First-principles data

ZrSSe (S-Zr-Se from the bottom) on ZrSe₂ bilayer in AbC BcA stacking, sites lettered from the bottom, anions in capitals, strained to a common lattice
functional: rev-vdW-DF2
remark: not checked against measurements
potential step ΔV (upper minus lower vacuum): -98.7 mV
interlayer shear mode frequency in the rigid-layer approximation: 9.9 1/cm
interlayer breathing frequency ωLB in the rigid-layer model: 32.3 1/cm